[r2SCAN+rVV10] C22H36CdN6O10S4 (P-1): E above hull = 323 meV atom⁻¹, atomisation energy per atom = 4.33 eV per atom, mass density = 1.80 g/cm^3
[r2SCAN] Ba3RhIn2 (C2/c): avg. Bader charge (Ba) = 1.09 e, avg. Bader charge (Rh) = -1.35 e, avg. Bader charge (In) = -0.95 e
[r2SCAN] Y3Au2Zn2Si4 (Immm): K0 = 105 GPa
[r2SCAN] Sr2Ag2In (P4/mbm): interband contribution to ε2 at 0.5 eV = 63, interband contribution to ε2 at 0.75 eV = 30, interband contribution to ε2 at 1 eV = 22, interband contribution to ε2 at 1.25 eV = 19, interband contribution to ε2 at 1.5 eV = 13, interband contribution to ε2 at 2 eV = 12
[HSE06] Pd3PtIn2Te6 (P-3m1): theoretical Eg (with SOC) = 0.00 eV
[r2SCAN+rVV10] Ba2VSe5 (Cm): width of the hyperbolic region = 0.32 eV, average interband dielectric loss factor ε″ over the 800–2500 nm band = 4.2
[r2SCAN] Nb8Pt (I4/mmm): width of the hyperbolic region = 0.00 eV, average interband dielectric loss factor ε″ over the 800–2500 nm band = 66
[r2SCAN] Nb3ZnN (Cmcm): elastic constant C11 = 307 GPa, elastic constant C12 = 190 GPa, elastic constant C13 = 160 GPa, elastic constant C22 = 291 GPa, elastic constant C23 = 127 GPa, elastic constant C33 = 369 GPa
[r2SCAN+rVV10] C34H26O4 (P-1): m*h (2° off [1−10]) = 1.8 m_0, hole effective mass at 4 degrees from the crystallographic c direction = 6.0 m_0, m*h (28° off [110]) = 29 m_0
[r2SCAN] Pt2CuAu6 (C2/m): volume-specific absorption cross-section σ_abs/V of a small sphere in H₂O (400–700 nm) = 20 μm²/μm³, volume-specific absorption cross-section σ_abs/V of a small sphere in H₂O (700–1350 nm) = 4.7 μm²/μm³
[r2SCAN+rVV10] Fr2LiGdAt6 (Fm-3m): theoretical band gap Eg = 2.1 eV
[r2SCAN+rVV10] In2Te2Se (Cc): K0 = 24 GPa